rhombohedral molybdenum diboride / WC / density of states within about 0.2 eV of the Fermi energy: 0.315 states/eV per atom
ZnMgPb2S4 [Pmmm, no. 47], lattice fixed to that of Pb2MgZnSe4 / OFR2 / density of states within about 0.2 eV of the Fermi energy: 0.133 states/eV per atom
ZnMn3Ca4 [Pmm2, no. 25], under 3 GPa pressure / DFT (r2SCAN) / density of states within about 0.2 eV of the Fermi energy: 0.835 states/eV per atom / spin polarisation in the vicinity of the Fermi level: -32.49 % / highest spin magnetic moment among all atomic sites: 4.049 Bohr magnetons
TiRuNi3In3 [Amm2] / WC / density of states within about 0.2 eV of the Fermi energy: 0.709 states/eV per atom
titanium diselenide [R3m, no. 160], under 0.5 GPa pressure / TM / density of states within about 0.2 eV of the Fermi energy: 0.548 states/eV per atom / Fermi-surface average of vF: 1.804 10⁵ m/s
GaNbHf2 [Cmcm, no. 63] / DFT (r2SCAN) / density of states within about 0.2 eV of the Fermi energy: 0.781 states/eV per atom / Voigt–Reuss–Hill shear modulus: 53.15 GPa / aggregate Young's modulus Y (VRH): 140.2 GPa / Hill-averaged Poisson ratio: 0.320 / polycrystalline longitudinal sound velocity: 4.194 km s⁻¹ / transverse elastic wave velocity in the polycrystal: 2.160 km s⁻¹
Fe2PdTe4 [C2/m, no. 12] / DFT (PBEsol) / density of states within about 0.2 eV of the Fermi energy: 0.708 states/eV per atom / spin polarisation in the vicinity of the Fermi level: -19.30 % / highest spin magnetic moment among all atomic sites: 1.144 Bohr magnetons
In2Co2Pd3 [C2/m, no. 12], (100)-plane biaxial strain: +1.5% / DFT (r2SCAN) / density of states within about 0.2 eV of the Fermi energy: 0.481 states/eV per atom / spin polarisation in the vicinity of the Fermi level: -35.02 % / highest spin magnetic moment among all atomic sites: 1.929 Bohr magnetons